Simulation summary

According to AM05, trigonal Cd5ZnTe6 (space group P31m) has an enthalpy of mixing ΔH_mix from the P63mc end members ZnTe and CdTe of 2.057 meV per atom.